Calculated properties

According to rev-vdW-DF2, GeSnBr2I2 [R3m] (+2.4% strain applied along the [1-100] axis) has a volume per atom of 35 Å^3/atom. At the PET-OMat-S (machine-learned potential) level, WMoO6 [P4cc] shows a volume per atom of 14 Å^3/atom. According to r2SCAN meta-GGA, LuYOsMg [F-43m] (+1.6% strain applied along the [110] axis) has a volume per atom of 21 Å^3/atom. According to GGA-PBEsol, Pb4SSe3 [I4/mmm] has a volume per atom of 28 Å^3/atom. At the GFN1-xTB (tight binding) level, Al4PAs3 [R3m] shows a volume per atom of 22 Å^3/atom. According to GGA-PBE, Co2PtNiSi4 [Pm] (-0.5% biaxial strain parallel to (001)) has a volume per atom of 13 Å^3/atom. According to GGA-PBE, Cs6Cr2O5 [Cm] (+1% strain applied along the [100] axis) has a volume per atom of 27 Å^3/atom. At the MACE-MPA-0 (machine-learned potential) level, HfSn3S6Se2 [Cm] shows a volume per atom of 25 Å^3/atom. At the PET-OMat-S (machine-learned potential) level, Li2Sr6SbAsO12 [R-3] (+0.8% biaxial strain parallel to (11-20)) shows a volume per atom of 14 Å^3/atom. According to vdW-DF-C09, SnZnS2 [P4/mmm] has a volume per atom of 20 Å^3/atom. At the GGA-PBEsol level, Ni6GeSi5 [Pmm2] (-1.2% biaxial strain parallel to (001)) shows a volume per atom of 11 Å^3/atom. At the PBE+D3 level, Al3InSb2As2 [Pmm2] shows a volume per atom of 28 Å^3/atom.